According to optB88-vdW, Cd1 S4 Sn3 [Pm-3m, #221] ((001) in-plane biaxial strain of -2.4%, no out-of-plane cell relaxation) has a density of states within about 0.2 eV of the Fermi energy of 0.147 states/eV per atom.